{"formula": "an isolated pair of neutral Au and Pb atoms", "case": "lowest electronic state found, relative to the separate atoms", "xc": "scalar-relativistic r²SCAN", "remark": "not checked against measurements", "E_int at R = 1 Å [eV]": 402.1, "E_int at R = 1.1 Å [eV]": 258.3}
{"formula": "system of two uncharged Fe atoms in free space", "case": "lowest state found, referenced to the free atoms", "xc": "scalar-relativistic PBE0", "remark": "not checked against measurements", "E_int at R = 0.6 Å [eV]": 559.7, "E_int at R = 0.7 Å [eV]": 301.6, "E_int at R = 0.8 Å [eV]": 171.6, "E_int at R = 0.9 Å [eV]": 99.18, "E_int at R = 1 Å [eV]": 56.79, "E_int at R = 1.1 Å [eV]": 32.29}